1. HfO2 (space group No. 29), F_O–Sc_Hf complex, -1 charge state, spin-1/2, at the O site with 3 Hf neighbors at an average distance of 2.10 Å, near-C1 symmetry: r²SCAN on HSE06 geometries (remark: this charge is never the stable one; the electron may be partly the host's own) total spin population on the F atoms 0.07 electrons, total spin population on the Hf atoms 0.61 electrons, total spin population on the O atoms 0.31 electrons, total spin population on the Sc atoms 0.01 electrons